Crystal & Symmetry & Method & Result \\
\hline
C10H16BrN3 & Cc & DFT-HSE06 & calculated smallest direct gap 5.59 eV; calculated energy gap including spin-orbit interaction 5.55 eV \\
Pd4Au3In & I4/mmm & DFT-r2SCAN & Im ε_inter at ħω = 3 eV 9.5; Im ε_inter at ħω = 5 eV 5.1 \\
NaLi2InBr6 & R3 & DFT-HSE06 & calculated electronic band gap 3.86 eV \\
SrPdAuZn & R3m & DFT-r2SCAN & ħω_p 4.93 eV; r.m.s. Fermi speed 8.13 ×10⁵ m/s; product of resistivity and mean free path 17.6 ×10⁻¹⁶ Ω m²; ħω_p,min 2.71 eV; largest intraband plasma frequency 5.72 eV; resistivity scaling figure of merit ρλ for the best axis 13.5 ×10⁻¹⁶ Ω m² \\
Dy3S2Cl5 & Pnma & DFT-r2SCAN & Dy–Cl nearest-neighbor distance 2.70 angstrom; Dy–S nearest-neighbor distance 2.71 angstrom \\
Zr4FeCoP2 & Pm & DFT-r2SCAN & mean net atomic charge of Zr from Bader analysis 1.45 e; mean net atomic charge of Fe from Bader analysis -1.12 e; mean net atomic charge of Co from Bader analysis -1.36 e; mean net atomic charge of P from Bader analysis -1.67 e \\
NiPtZn2 & Pmmn & DFT-r2SCAN & real part ε_1 of the complex permittivity for 633 nm light -3.2; ε″(633 nm) 18 \\
RuC4O4F6 & P-1 & r2SCAN+rVV10 & mean net atomic charge of Ru from Bader analysis 1.24 e; mean net atomic charge of C from Bader analysis 1.85 e; mean net atomic charge of O from Bader analysis -1.17 e; mean net atomic charge of F from Bader analysis -0.66 e \\